Calculated properties

* α-cristobalite SiO2(101) with 4.9 F per nm², ligand transfer F* + HBr → Br* + HF, which hands Br to a top Si atom (originally bonded to 3 O and 1 F), 1.63 nm² cell: ωB97M-V//r²SCAN+rVV10 (remark: r2SCAN+rVV10 missed its lab check on barriers) activation barrier (from the adsorbed state) 1.95 eV, transition-state energy (relative to the separated reactants) 1.72 eV, reverse barrier (from the adsorbed products) 1.34 eV, overall barrier (largest rise from any state to a later one, desorption included) 1.95 eV